DFT results

## ZrS2(100) surface (#11), 19.2 Å thick layer
HISS results
electron affinity χ: 4.60 eV

## NaCl-type UAs
PBEsol results
net magnetic moment μ: 1.06 μB/atom

## Rb2CdSbH (P21/m), (010) surface, 9.4 Å film
r2SCAN+SOC results
electron affinity χ: 1.58 eV

## Y4SnSbSe2 (#10)
r2SCAN results
elastic-constant Debye temperature TD: 295.4 K

## Ti2Ge (#140), Al_Ge, site fraction 1/8
r2SCAN results
average DOS within approximately ±0.4 eV of the Fermi level: 0.639 states/eV per atom

## Ba2InO4 (#139)
PBEsol results
K0: 93 GPa

## Fe5Sn (#10)
r2SCAN results
net magnetic moment μ: 2.14 μB/atom

## BaLaSb (#139), neutral N_i, periodic cell with 30 atoms
PBEsol results
average DOS within approximately ±0.4 eV of the Fermi level: 1.011 states/eV per atom